Computed values

model SiOCH: methylated a-SiO$_2$, 2.8 Si-CH$_3$ nm⁻², 1.4 OH nm⁻², reaction Ru(tmm)(CO)3 → Ru(tmm)(CO)2* + CO (Ru(tmm)(CO)3 = tricarbonyl(trimethylenemethane)ruthenium) at a full inhibitor layer of 1,3-dimethylimidazol-2-ylidene (bound by IMe + H* → C5H9N2*; 0.7 per nm²), 1.45 nm² cell, gas at 10 Pa / transition-state theory on HSE06-D3(BJ)//r²SCAN+rVV10 (remark: not checked against measurements; one patch of a glass that a learned potential made; the slab may have a lower form; with estimated vibrations) / Arrhenius activation energy of the gaseous product's desorption step, 250 °C: 0.19 eV / log10 of the first-order rate constant for desorption of the gaseous product in s⁻¹ at 250 °C: 12.2
amorphous HfO$_2$ with 6.7 OH per 100 Å² of surface, reaction [C4H4N]* + HfCp(NMe2)3 → NMe2* + [C4H4N]Hf(C5H5)(NMe2)2 (HfCp(NMe2)3 = (cyclopentadienyl)tris(dimethylamido)hafnium) at a full inhibitor layer of pyrrole (bound by pyrrole + OH* → C4H4N* + H2O; 3.3 per nm²), 1.19 nm² cell, gas at 10 Pa / transition-state theory on r²SCAN+rVV10 (remark: not checked against measurements; one patch of a glass that a learned potential made; with estimated vibrations) / Arrhenius activation energy of the gaseous product's desorption step, 250 °C: 1.05 eV / log10 of the pre-exponential factor for product desorption in s⁻¹ at 250 °C: 21.2 / log10 of the first-order rate constant for desorption of the gaseous product in s⁻¹ at 250 °C: 11.1
amorphous Ta$_2$O$_5$ with 4.7 OH per 100 Å² of surface, reaction O-H* + Hf(OtBu)4 → O-Hf(OtBu)3* + tBuOH (Hf(OtBu)4 = tetrakis(tert-butoxo)hafnium), 1.27 nm² cell, gas at 10 Pa / transition-state theory on r²SCAN+rVV10 (remark: not checked against measurements; one patch of a glass that a learned potential made; the slab has a lower form) / Arrhenius activation energy of the gaseous product's desorption step, 250 °C: 0.92 eV / log10 of the pre-exponential factor for product desorption in s⁻¹ at 250 °C: 19.1 / log10 of the first-order rate constant for desorption of the gaseous product in s⁻¹ at 250 °C: 10.2
amorphous Al2O3 with 7.2 OH per nm², reaction C6H5S* + H* → PhSH at a full inhibitor layer of benzenethiol (bound by PhSH + OH* → C6H5S* + H2O; 2.7 per nm²), 1.11 nm² cell / transition-state theory on ωB97M-V//r²SCAN+rVV10 (remark: r2SCAN+rVV10 missed its lab check on layers' densities and losses; one patch of a glass that a learned potential made; other bonds change too; the reference surface relaxed to a lower form; the slab has a lower form) / Arrhenius activation energy of the gaseous product's desorption step, 250 °C: 0.76 eV / log10 of the first-order rate constant for desorption of the gaseous product in s⁻¹ at 250 °C: 10.1
β-Si3N4(0001) with 6.0 OH and 6.0 NH per nm², reaction O-H* + Ru(EtCp)2 → O-Ru(EtCp)* + EtCpH (Ru(EtCp)2 = bis(ethylcyclopentadienyl)ruthenium) at a full inhibitor layer of bis(dimethylamino)dimethylsilane (bound by SiMe2(NMe2)2 + H* → SiC4H12N* + C2H7N; 2.0 per nm²), less one molecule per cell,, 1.50 nm² cell, gas at 10 Pa / transition-state theory on HSE06-D3(BJ)//r²SCAN+rVV10 (remark: not checked against measurements; the slab has a lower form; with estimated vibrations) / Arrhenius activation energy of the gaseous product's desorption step, 250 °C: 1.29 eV / log10 of the first-order rate constant for desorption of the gaseous product in s⁻¹ at 250 °C: 7.3
amorphous TiO$_2$ with 4.1 OH per 100 Å² of surface, reaction C4H12NOSi* + H* → C4H13NOSi at a full inhibitor layer of bis(dimethylamino)dimethylsilane (bound by SiMe2(NMe2)2 + H* → SiC4H12N* + C2H7N; 2.0 per nm²), 1.46 nm² cell / transition-state theory on optB88-vdW//r²SCAN+rVV10 (remark: r2SCAN+rVV10 missed its lab check on layers' densities and losses; one patch of a glass that a learned potential made) / Arrhenius activation energy of the gaseous product's desorption step, 250 °C: 1.42 eV / log10 of the first-order rate constant for desorption of the gaseous product in s⁻¹ at 250 °C: 6.5
clean Ru(0001), reaction [C2H5O]* + MoO2Cl2 → Cl* + [C2H5O]MoO2Cl at a full inhibitor layer of ethanol (bound by EtOH → C2H5O* + ½ H2; 5.7 per nm²), 1.57 nm² cell, gas at 10 Pa / transition-state theory on optB88-vdW//r²SCAN+rVV10 (remark: not checked against measurements; with estimated vibrations) / Arrhenius activation energy of the gaseous product's desorption step, 400 °C: 0.96 eV / log10 of the first-order rate constant for desorption of the gaseous product in s⁻¹ at 400 °C: 11.4
amorphous MoO3 with 4.1 OH per nm² (a model of molybdenum's native oxide), reaction O-H* + HfCp(NMe2)3 → O-Hf(C5H5)(NMe2)2* + HNMe2 (HfCp(NMe2)3 = (cyclopentadienyl)tris(dimethylamido)hafnium), 1.46 nm² cell, gas at 10 Pa / transition-state theory on optB88-vdW//r²SCAN+rVV10 (remark: not checked against measurements; an upper limit; one patch of a glass that a learned potential made) / Arrhenius activation energy of the gaseous product's desorption step, 250 °C: 0.61 eV / log10 of the first-order rate constant for desorption of the gaseous product in s⁻¹ at 250 °C: 12.2